First-principles data

- C vacancy near the SiO₂/4H-SiC(112̄0) interface, 4-fold Si-coordinated site in 4H-SiC, 6.9 Å away from interface 1: HSE (remark: one site in one model) total spin moment in charge state 0 0.00 μ_B, R_min(Si-Si) across the vacancy (charge 0) 2.72 Å